Calculated properties

- NbCoTe2, two-dimensional (2D) nanosheet, +2% biaxial strain in its plane: DFT-PBE vacuum work function 4.49 eV
- Ca2FeO3Cl, two-dimensional (2D) nanosheet, +2% biaxial strain in its plane: PW91 vacuum work function 4.71 eV
- ZnIn2S4, two-dimensional (2D) nanosheet, +2.4% biaxial strain in its plane: DFT-PBEsol (remark: doubtful) vacuum work function 4.64 eV
- TiMo2Te6, sheet: DFT-PBE (remark: doubtful) vacuum work function 4.61 eV
- Sn2SSe3, sheet, on the lattice of Mo2SSe3: RPBE (remark: doubtful) vacuum work function 5.41 eV
- NbWS4, two-dimensional (2D) nanosheet, on the lattice of NbWSe4: DFT (r2SCAN) vacuum work function 6.11 eV
- TaMoSe4, two-dimensional (2D) nanosheet: PBE+SOC vacuum work function 5.38 eV
- VSnSe4, two-dimensional (2D) nanosheet, -1% uniaxial strain in its plane, at right angles to a shortest lattice vector: WC vacuum work function 5.61 eV
- LuTe3, two-dimensional (2D) nanosheet, on the lattice of YTe3: DFT-PBE vacuum work function 4.83 eV
- TaTiS4, two-dimensional (2D) nanosheet: RPBE vacuum work function 5.88 eV
- ordered PdSe0.5Te0.5, two-dimensional (2D) nanosheet, on the lattice of Ni2SeTe: DFT (r2SCAN) (remark: doubtful) vacuum work function 5.33 eV
- CuAlPBr, two-dimensional (2D) nanosheet, +0.5% biaxial strain in its plane: DFT (LDA) (remark: doubtful) vacuum work function 4.68 eV
- NbSe2, two-dimensional (2D) nanosheet: rSCAN vacuum work function 5.70 eV
- AlVTe4, sheet, +1.6% biaxial strain in its plane: DFT-PBEsol vacuum work function 5.05 eV
- ordered Hf0.5Zr0.5Se1.5Te0.5, two-dimensional (2D) nanosheet, -0.5% biaxial strain in its plane: RPBE (remark: doubtful) vacuum work function 4.78 eV
- ordered YCI0.5Br0.5, two-dimensional (2D) nanosheet, -1.5% uniaxial strain in its plane, at right angles to a shortest lattice vector: DFT-PBE (remark: doubtful) vacuum work function 4.51 eV
- NbS2, two-dimensional (2D) nanosheet: DFT-PBE vacuum work function 5.33 eV
- MoTe2, two-dimensional (2D) nanosheet, +1.5% uniaxial strain in its plane, at right angles to a shortest lattice vector: DFT (LDA) vacuum work function 4.70 eV
- HfSnSe2Te2, two-dimensional (2D) nanosheet, -1% biaxial strain in its plane: DFT-PBEsol (remark: doubtful) vacuum work function 5.25 eV
- GeIn2Te4, two-dimensional (2D) nanosheet: WC vacuum work function 5.02 eV
- ZrSeTe, two-dimensional (2D) nanosheet, -3% biaxial strain in its plane: DFT-PBEsol (remark: doubtful) vacuum work function 4.89 eV
- LiF2, sheet: BLYP vacuum work function 9.70 eV
- ZrSn2STe4Se, two-dimensional (2D) nanosheet: revPBE (remark: doubtful) vacuum work function 5.03 eV
- TiVO4, two-dimensional (2D) nanosheet, +0.75% uniaxial strain in its plane, at right angles to a shortest lattice vector: DFT-PBEsol vacuum work function 6.25 eV
- FeSe, two-dimensional (2D) nanosheet: DFT (r2SCAN) (remark: doubtful) vacuum work function 4.47 eV
- MnSe, two-dimensional (2D) nanosheet: DFT-PBE (remark: not the ground state) vacuum work function 4.46 eV
- CoBr2, two-dimensional (2D) nanosheet: DFT-PBEsol vacuum work function 5.69 eV
- YNbSe6, two-dimensional (2D) nanosheet: DFT (r2SCAN) (remark: doubtful) vacuum work function 5.75 eV
- SnSSe, two-dimensional (2D) nanosheet, on the lattice of WSSe: DFT (r2SCAN) (remark: doubtful) vacuum work function 5.51 eV
- TaPtS3Se, two-dimensional (2D) nanosheet, +2% biaxial strain in its plane: DFT-PBEsol vacuum work function 4.99 eV
- TiSSe, two-dimensional (2D) nanosheet: DFT-PBE (remark: doubtful) vacuum work function 5.44 eV
- ordered WTe0.75S1.25, two-dimensional (2D) nanosheet, +1.5% biaxial strain in its plane: DFT-PBE (remark: doubtful) vacuum work function 5.15 eV